Computed values

| Crystal | Space group | Case | Functional | Remark | Result |
|---|---|---|---|---|---|
| half-Heusler TiPtGe | F-43m, No. 216 | +1% uniaxial strain along [001] | WC | - | lowest ω_opt(Γ) (< 0 if imaginary) 190.8 cm-1 |
| Al1 Fe1 O6 Sr2 | Fm-3m, No. 225 | - | r2SCAN meta-GGA | not the ground state | average volume per atom 10.7 Å3/atom |
| WPt2 | I4/mmm | - | r2SCAN-L | - | average volume per atom 15.8 Å3/atom |
| Ca1 Cu1 Ge2 Pt1 | I-4m2, No. 119 | - | DFT (PBEsol) | - | bulk modulus B0 98 GPa |
| Ba2 N2 Ni1 | Fmmm, No. 69 | - | PBE0 | - | average volume per atom 21.5 Å3/atom |
| ordered Cd0.25Hg0.75S | I-42m, No. 121 | - | r2SCAN meta-GGA | - | lowest ω_opt(Γ) (< 0 if imaginary) 22.76 cm-1; average κL at 300 K 0.682 W m-1 K-1; lattice thermal conductivity perpendicular to the c axis at 300 K 0.695 W m-1 K-1; lattice thermal conductivity in the c direction at 300 K 0.656 W m-1 K-1; average κL at 300 K (isotopically pure) 0.685 W m-1 K-1 |
| Mo4 Nb1 Ta1 W2 | P4/mmm, No. 123 | - | DFT-LDA | - | DOS near EF (about ±0.2 eV) 0.462 states/eV per atom |
| Cs2Ag2TiTe4 | C222 | - | DFT-LDA | - | hole conductivity effective mass (directional harmonic mean) 0.547 m_e |
| Cl4 Li1 Y1 | C2/m, No. 12 | +2% uniaxial strain along [010] | vdW-DF-cx | without LO-TO splitting | highest phonon wavenumber at q = 0 (without LO–TO splitting) 326 cm-1 |
| Al2 As4 Sr3 | C2/m, No. 12 | - | HSE06 hybrid DFT | - | theoretical band gap 0.79 eV |
| In2 S3 Se3 Y2 | Cm, No. 8 | - | PET-OMat-S+D3(BJ) (machine-learned potential) | - | formation energy from the elements -1.30 eV atom⁻¹ |
| Al2 Mg1 Se4 | I-42m, No. 121 | - | DFT (PBEsol) | - | formation energy from the elements -0.93 eV atom⁻¹ |